First-principles data

H substituting for one Si atom in the outermost atomic layer of Si-terminated NiSi2(111), H sits at the side of the vacancy, whose formation is included
functional: r²SCAN+rVV10 on rescaled rev-vdW-DF2 geometries
remark: the same calculation in rev-vdW-DF2 missed its lab check on pure metals; metastable, as the impurity lies lower away from the site
substitution energy (H taken from gaseous ½ H2, Si returned to solid Si): 0.95 eV
E_segr from a like site at 4.6 Å depth to this site (negative if exothermic): -0.12 eV

amorphous In-Ga-Zn-O (In:Ga:Zn = 1:3:6), Zn atom (with a share of the trapped electrons; neighbours O at 2.00, 2.11 and 2.21 Å; nearest metal Zn at 2.50 Å; 1.53 Å from the defect) at an O vacancy (charge 0; the missing O was bonded to 1 Ga and 3 Zn; nearest metals Zn at 1.5 Å, Zn at 1.6 Å, Zn at 1.9 Å, Ga at 2.6 Å and Zn at 3.1 Å)
functional: HSE06 ΔSCF on r²SCAN geometries
remark: not checked against measurements; a learned potential made the glass; includes a lasting rearrangement of the glass
E_B(Zn 2p) − ⟨E_B(Zn 2p, defect-free film)⟩: 0.29 eV

low-density amorphous structure of InGaZnO4 at 5.24 grams per cubic centimetre, O atom (bonded to 2 Ga and 1 Zn; 3.91 Å from the defect) at interstitial H (charge +1; as a hydroxyl; nearest metals Zn at 2.5 Å, In at 2.7 Å, Ga at 3.2 Å, Ga at 3.4 Å and Zn at 3.5 Å)
functional: DFT-r2SCAN
remark: such values missed their lab check; a learned potential made the glass
¹⁷O NMR quadrupolar coupling parameter C_Q: 6.01 MHz
EFG asymmetry parameter η: 0.24

bare W(110) surface, methoxo(methyl)bis(methylcyclopentadienyl)hafnium adsorbed on a full inhibitor layer of ethanol (bound by EtOH → C2H5O* + ½ H2; 6.7 per nm²), slab cell with a surface area of 1.48 nm²
functional: optB88-vdW//r²SCAN+rVV10
remark: not checked against measurements
molecular ΔE_ads (negative for binding): -0.95 eV

Rh [Fm-3m, cubic], Ru_Rh center
functional: RPBE on r²SCAN geometries
remark: not checked against measurements
dissolution energy of Ru, referenced to bulk Ru: 0.06 eV

beta-Si3N4 [P6_3/m, hexagonal], C_i center, charge +1, spin 1/2, about C1 symmetry, nucleus: Si with 4 N at 1.70 to 1.74 Å, 2.42 Å from the atom with the most spin
functional: DD-PBE0 on HSE06 geometries
remark: the isotropic part lacks core polarization
isotropic ²⁹Si hyperfine parameter A_iso: -62.9 MHz
A_dip(²⁹Si) (A∥ = A_iso + 2A_dip): -3.63 MHz

amorphous In-Ga-Zn oxide (In:Ga:Zn = 1:1:2), O atom (bonded to 1 In and 2 Zn; 3.21 Å from the defect) at an O vacancy holding one H (charge +1; as H on metal; the missing O was bonded to 1 In, 1 Ga and 2 Zn; nearest metals Zn at 2.0 Å, Zn at 2.0 Å, In at 2.2 Å, Ga at 2.5 Å and Zn at 3.4 Å)
functional: DFT-r2SCAN
remark: such values missed their lab check; a learned potential made the glass
¹⁷O NMR quadrupolar coupling parameter C_Q: 3.82 MHz
EFG asymmetry parameter η: 0.62

gas-phase dissociative electron attachment e⁻ + GaMe2(OSiMe3) → GaMe2⁻ + OSiMe3
functional: B2GP-PLYP-D3(BJ)//ωB97X-D3(BJ)
remark: not checked against measurements
0 K thermochemical threshold energy: 4.05 eV

the reaction Nb(CH3O)5* → Nb(CH3O)4* + CH3O* on Si-terminated NbSi2(10-12)
functional: harmonic transition-state theory on rev-vdW-DF2
remark: this method missed its lab check on barriers; the saddle has no imaginary mode on a rigid slab
log10 of the forward rate coefficient in s⁻¹ at 200 °C: 12.1
log10 of the forward rate coefficient in s⁻¹ at 300 °C: 12.3
log10 of the forward rate coefficient in s⁻¹ at 400 °C: 12.4
log10 of the reverse rate constant in s⁻¹ at 300 °C, per site at unit coverages: 7.2
log10 of the fraction of gas-phase collisions with the surface that lead to reaction at 300 °C: 0.0

reaction of H2O2 with Si(OH)3(CH2SiH3) in water to give H2O and Si(OH)3(OCH2SiH3), 1 M undissociated species in pure water, implicit solvent only
functional: LC-ωPBE-D3(BJ)/SMD//B3LYP-D4
remark: checked against only a few measurements
Gibbs free energy of reaction at 25 °C: -303.7 kJ/mol

α-GaN, Ir_i center, total magnetization (μB): 0 for q = +1, 1 for q = 0
functional: DFT-r2SCAN
remark: a lower electronic state was found; such barriers missed their lab check, and real ones can be far lower
classical electron-capture energy barrier from the crossing of the configuration-coordinate curves, initial charge +1: 0.01 eV
Marcus activation energy for electron capture by the defect in charge state +1: 0.02 eV
hole capture barrier E_b (classical, CCD, initial charge state q = 0): 0.26 eV
Marcus barrier for valence-band hole capture by the 0 charge state: 0.10 eV

diamond cubic Si [Fd-3m, cubic], Cr_Si center
functional: DD-RSH-CAM
remark: may be too deep; unreliable, as a larger cell changes the relaxation energy greatly; this method missed its lab check on levels
mean phonon energy ħω for hole capture at q = -1: 30 meV

amorphous In-Ga-Zn oxide (In:Ga:Zn = 1:2:1), In atom (bonded to 6 O at 2.09 to 2.24 Å), defect-free, quenched sample 1
functional: r²SCAN with semicore states
remark: such values missed their lab check, which had only other elements; a learned potential made the glass
¹¹⁵In NQCC (C_Q): 66 MHz

gas-phase reaction SiH3(NSi2H6) → SiH2(NSi2H6) + H, NSi2H6: disilylamido
functional: a collision-limit estimate on ωB97M-V//PBE0-D3(BJ)
remark: not checked against measurements
maximum possible log10 k∞ at 200 °C, k∞ in s⁻¹: -24.9
maximum possible log10 k∞ at 300 °C, k∞ in s⁻¹: -17.5
maximum possible log10 k∞ at 400 °C, k∞ in s⁻¹: -12.3

amorphous In-Ga-Zn-O (In:Ga:Zn = 2:3:1), O atom (bonded to 1 In and 2 Ga; to 3 Ga without the defect; 3.26 Å from the defect) at interstitial H (charge -1; as a hydroxyl; nearest metals Zn at 2.5 Å, Ga at 2.5 Å, Ga at 2.6 Å, Ga at 2.8 Å and Ga at 3.2 Å)
functional: DFT-r2SCAN
remark: not checked against measurements; a learned potential made the glass; metals trap two of the electrons, and in HSE06 such forms are almost never as stable as charge +1; without the cell's charged background, about 0.2 eV higher per unit of positive charge; with the core hole its sign may differ
O 1s binding energy shift without final-state effects, relative to the O average in the defect-free film: -0.41 eV
initial-state ΔBE(O 1s) vs. the same atom without the defect: -0.62 eV

dissociation of adsorbed CH3O into adsorbed CH3 and O on Mo(110)
functional: harmonic transition-state theory on RPBE//rev-vdW-DF2
remark: a stray imaginary mode, so a lower structure may lie near
log10 of the forward rate coefficient in s⁻¹ at 200 °C: 2.4
log10 of the forward rate coefficient in s⁻¹ at 300 °C: 4.5
log10 of the forward rate coefficient in s⁻¹ at 400 °C: 5.9
log10 of the reverse rate constant in s⁻¹ at 300 °C, per site at unit coverages: -8.3

pristine Ag(111), ordered monolayer of the phosphonic acid C10H6F17O3P (R-PO(OH)2 → RPO3H* + ½ H2, R = 1H,1H,2H,2H-perfluorodecyl), 2.32 × 10¹⁴ molecules/cm², 1 per cell
functional: optB88-vdW on rev-vdW-DF2 geometries
remark: not checked against measurements; noisy by about 0.05 eV
substrate workfunction (WF) before SAM deposition: 4.80 eV

4H-SiC [P63mc], Mg on Si's site next to interstitial H, 4H polytype, charge +1, spin 1, on the quasi-cubic site of Si, about Cs symmetry, nucleus: Mg with 4 C at 2.10 to 2.16 Å, part of the defect, 2.13 Å from the atom with the most spin
functional: PBEsol on HSE06 geometries
remark: the isotropic part lacks core polarization
isotropic part of the ²⁵Mg hyperfine tensor: 3.33 MHz
magnesium-25 anisotropic HFCC b defined by A∥ = a_iso + 2b: 1.09 MHz

neutral Mg atom interacting with a neutral Cl atom in vacuum, lowest-energy state found, μ > 0 for Cl(δ+) polarity
functional: scalar-relativistic r²SCAN
electric dipole moment μ(r = 0.4 Å): -1.09 D
electric dipole moment μ(r = 0.45 Å): -0.80 D
electric dipole moment μ(r = 0.5 Å): 0.05 D
electric dipole moment μ(r = 0.6 Å): -0.07 D
electric dipole moment μ(r = 0.7 Å): 0.31 D
electric dipole moment μ(r = 0.8 Å): 0.84 D

conversion of adsorbed Hf(NH)I to adsorbed Hf(HI)N on the Hf/N-terminated HfN(100) surface
functional: RPBE//rev-vdW-DF2
remark: this method puts whole depositions too far uphill; the program warned about an electronic state
ΔE_rxn (species adsorbed separately): 2.90 eV

first intermediate in the aqueous cleavage of the Si-N bond of SiF2-NH in the ring SiF2NH(SiH2NH)2 (a cluster model of silicon nitride) by F⁻, 3 further explicit waters, etchant at 1 mol/L, associative path; at this point: adduct
functional: ωB97M-V/SMD//B3LYP-D4
WBI of the Si–N bond to the leaving group: 0.63
q_IAO(central Si): 1.87 e
leaving N atom charge (IAO): -1.12 e
Si-O Wiberg bond order (new bond): 0.73

one Y atom on free-standing single-layer h-BN with a one-ring hole of six atoms, mono-H-terminated at its 6 rim atoms
functional: rev-vdW-DF2 on r²SCAN+rVV10 geometries
remark: the same calculation in r2SCAN+rVV10 missed its lab check
E_bind at the most favourable binding site, free-atom reference, positive when bound: 1.01 eV
transition-state energy for penetration relative to the free atom: -0.25 eV
relative energy of the deepest site (zero: adatom on pristine sheet): -0.44 eV
energy of the penetration transition state referenced to the adatom on the pristine sheet: 0.32 eV

Si(001)/SiO2 system, Si dangling bond (backed by three Si, a model of the Pb1 centre) with added O near the interface, Si side of interface 2, d = 0.7 Å
functional: DFT-HSE06
remark: one site in one model; the passivant also bonds to other atoms; the defect moves or rebonds away from this site
net magnetic moment (spin only) in charge state 0: 1 Bohr magnetons
length of the shortest bond formed by the O atom, with Si, charge state 0: 1.635 angstrom
Q(O) from IAO analysis, charge state 0: -0.88 e
largest Hirshfeld atomic magnetic moment, on Si, in charge state 0: 0.57 Bohr magnetons

RuH2(PF3)2(a) → RuH2(PF3)(a) + PF3(a) on the ruthenium (0001) surface
functional: RPBE//rev-vdW-DF2
remark: a ligand is bound by another atom than usual; an earlier saddle may be higher
transition-state energy relative to the adsorbed reactant: 0.38 eV